Calculated properties

DFT-PBEsol gives a neutral Zr antisite on the Li site (ZrLi) (site 2 of 2) in Rb2Li2ZrTe4 (space group C2, no. 5) (supercell size: 36 atoms) a net spin magnetic moment per cell of 1 μ_B and a largest atomic spin magnetic moment of 0.247 μ_B.

DFT-PBEsol predicts that Sc2Ag3 (space group I4/mmm, no. 139) has an E_f of -0.31 eV per atom.

DFT-PBEsol predicts that a (001)-oriented surface of Ir5Rh4 (space group Immm, no. 71) (5.7 Å thick) has a density of electronic states g(E) within roughly 0.2 eV on either side of the Fermi level of 1.455 states/eV per atom.

DFT-r2SCAN predicts that ordered Mg0.5Hg0.5GaAlS3Se (space group P1, no. 1) has an electron effective mass m* of 0.23 m0.

PBEsol0 gives a neutral Al vacancy (VAl) (site 5 of 5) in In2Al5P3Sb4 (space group Cm, no. 8) (supercell size: 42 atoms) (remark: doubtful: the moment doesn't fit the electron count, so bands are partly filled on this k-mesh) a calculated HOMO-LUMO energy gap ΔE_HL of 0.000 eV, a net spin magnetic moment per cell of 1.5 μ_B and a largest atomic spin magnetic moment of 0.134 μ_B.

SOGGA predicts that a substitutional As impurity at the N site (As_N) in RbVN2 (space group Fd-3m, no. 227) (1 in every 16 substituted) (remark: doubtful: the cell's symmetry or starting geometry may have kept it from a lower structure) has a ΔE_sub of 2.10 eV.

TASK predicts that a (110)-oriented surface of Ti3MoSi4 (space group Cmc21, no. 36) (11.7 Å thick) has a work function Φ of 4.49 eV.

DFT (LDA) predicts that a substitutional Sn impurity at the In site (SnIn) in AuCuIn (space group I4mm, no. 107) (20% Sn doping) has a density of electronic states g(E) within roughly 0.4 eV on either side of the Fermi level of 0.307 states/eV per atom.